Calculated properties

With r2SCAN+rVV10 shifted to the HSE06 gap, we obtain for TlBaPaS4 in I4mm a long-wavelength limit of the optical refractive index n$_∞$ of 2.46, a high-frequency dielectric constant ε$_∞$ of 6.04, an optical constant n at 589 nm of 2.68, a long-wavelength birefringence of 0.109, a birefringence at 589 nm of 0.095 and a direct absorption onset at α = 1 μm⁻¹ of 2.78 eV.
With r2SCAN+rVV10 shifted to the HSE06 gap, we obtain for C2H2KN9 in P21/c a long-wavelength limit of the optical refractive index n$_∞$ of 1.73, a high-frequency dielectric constant ε$_∞$ of 2.99, an optical constant n at 589 nm of 1.76, a long-wavelength birefringence of 0.336, a birefringence at 589 nm of 0.370 and an Abbe no. of 31.
With r2SCAN+rVV10 shifted to the HSE06 gap, we obtain for CaHfK$_2$Se$_4$ in P2/m a long-wavelength limit of the optical refractive index n$_∞$ of 2.38, a high-frequency dielectric constant ε$_∞$ of 5.65, an optical constant n at 589 nm of 2.59, a long-wavelength birefringence of 0.190, a birefringence at 589 nm of 0.301 and a direct absorption onset at α = 1 μm⁻¹ of 1.93 eV.
With r2SCAN+rVV10 shifted to the HSE06 gap, we obtain for AuBaLaS$_3$ in Pnma a long-wavelength limit of the optical refractive index n$_∞$ of 2.54, a high-frequency dielectric constant ε$_∞$ of 6.47, an optical constant n at 589 nm of 2.74, a long-wavelength birefringence of 0.076, a birefringence at 589 nm of 0.102 and a direct absorption onset at α = 1 μm⁻¹ of 2.75 eV.
Calculations on Mg2ZnN2 in I4/mmm with r2SCAN shifted to the HSE06 gap yield a long-wavelength limit of the optical refractive index n$_∞$ of 2.42, a high-frequency dielectric constant ε$_∞$ of 5.86, an optical constant n at 589 nm of 2.68, a long-wavelength birefringence of 0.391, a birefringence at 589 nm of 0.378 and a direct absorption onset at α = 1 μm⁻¹ of 1.80 eV.
With r2SCAN+U shifted to the HSE06 gap, we obtain for Ba$_3$FeO$_4$ in R-3c a long-wavelength limit of the optical refractive index n$_∞$ of 2.00, a high-frequency dielectric constant ε$_∞$ of 4.00, an optical constant n at 589 nm of 2.06, a long-wavelength birefringence of 0.041, a birefringence at 589 nm of 0.067 and an Abbe no. of 21.
Calculations on BiNa$_2$SbSe$_4$ in I-4m2 with r2SCAN+rVV10 shifted to the HSE06 gap yield a long-wavelength limit of the optical refractive index n$_∞$ of 5.89, a high-frequency dielectric constant ε$_∞$ of 34.7, an optical constant n at 589 nm of 3.51, a long-wavelength birefringence of 3.261, a birefringence at 589 nm of 0.329 and a direct absorption onset at α = 1 μm⁻¹ of 0.42 eV.
Calculations on Ni$_3$PdSe$_6$Tl$_2$ in P-3m1 with r2SCAN shifted to the HSE06 gap yield a long-wavelength limit of the optical refractive index n$_∞$ of 4.69, a high-frequency dielectric constant ε$_∞$ of 22.0, an optical constant n at 589 nm of 3.40, a long-wavelength birefringence of 0.451, a birefringence at 589 nm of 0.535 and a direct absorption onset at α = 1 μm⁻¹ of 0.75 eV.
With r2SCAN shifted to the HSE06 gap, we obtain for Ba2CeCu2S5 in C2/m a long-wavelength limit of the optical refractive index n$_∞$ of 2.62, a high-frequency dielectric constant ε$_∞$ of 6.87, an optical constant n at 589 nm of 3.00, a long-wavelength birefringence of 0.392, a birefringence at 589 nm of 0.634 and a direct absorption onset at α = 1 μm⁻¹ of 1.57 eV.
Calculations on Rb2PbCl4F2 in C2/m with r2SCAN+rVV10 shifted to the HSE06 gap yield a long-wavelength limit of the optical refractive index n$_∞$ of 1.75, a high-frequency dielectric constant ε$_∞$ of 3.06, an optical constant n at 589 nm of 1.80, a long-wavelength birefringence of 0.158, a birefringence at 589 nm of 0.198 and an Abbe no. of 19.
Calculations on ScTaNbO6 in P42nm with r2SCAN shifted to the HSE06 gap yield a long-wavelength limit of the optical refractive index n$_∞$ of 2.30, a high-frequency dielectric constant ε$_∞$ of 5.30, an optical constant n at 589 nm of 2.57, a long-wavelength birefringence of 0.176, a birefringence at 589 nm of 0.364 and a direct absorption onset at α = 1 μm⁻¹ of 1.70 eV.
Calculations on GeLuRbSe$_3$ in P2$_1$/m with r2SCAN+rVV10 shifted to the HSE06 gap yield a long-wavelength limit of the optical refractive index n$_∞$ of 2.62, a high-frequency dielectric constant ε$_∞$ of 6.88, an optical constant n at 589 nm of 3.19, a long-wavelength birefringence of 0.512, a birefringence at 589 nm of 1.607 and a direct absorption onset at α = 1 μm⁻¹ of 1.68 eV.
Calculations on CeNa2PrSe4 in P2/m with r2SCAN+rVV10 shifted to the HSE06 gap yield a long-wavelength limit of the optical refractive index n$_∞$ of 2.20, a high-frequency dielectric constant ε$_∞$ of 4.82, an optical constant n at 589 nm of 2.28, a long-wavelength birefringence of 0.112, a birefringence at 589 nm of 0.134 and a direct absorption onset at α = 1 μm⁻¹ of 2.88 eV.
Calculations on C$_{16}$H$_{12}$N$_2$O$_2$ in P2$_1$/c with r2SCAN+rVV10 shifted to the HSE06 gap yield a long-wavelength limit of the optical refractive index n$_∞$ of 2.01, a high-frequency dielectric constant ε$_∞$ of 4.04, an optical constant n at 589 nm of 2.20, a long-wavelength birefringence of 0.650, a birefringence at 589 nm of 0.876 and an Abbe no. of 4.6.
Calculations on Ni$_4$O$_8$Zn in R-3m with r2SCAN+U shifted to the HSE06 gap yield a long-wavelength limit of the optical refractive index n$_∞$ of 2.60, a high-frequency dielectric constant ε$_∞$ of 6.77, an optical constant n at 589 nm of 2.92, a long-wavelength birefringence of 0.400, a birefringence at 589 nm of 0.507 and a direct absorption onset at α = 1 μm⁻¹ of 2.17 eV.
Calculations on LiMn(SO4)(OH) in P21/c with r2SCAN+U shifted to the HSE06 gap yield a long-wavelength limit of the optical refractive index n$_∞$ of 1.63, a high-frequency dielectric constant ε$_∞$ of 2.65, an optical constant n at 589 nm of 1.64, a long-wavelength birefringence of 0.016, a birefringence at 589 nm of 0.015 and an Abbe no. of 68.